Simulation summary

crystal; space group; case; functional; remark; highest stable defect charge state [e]; minimum stable charge q_min [e]
bixbyite indium oxide; Ia-3; germanium replacing indium, 8a site, CN = 6 (O), d_avg = 2.18 Å; r2SCAN with HSE06 band edges; "a further charge may be stable; this method missed its lab check"; 1; 0.00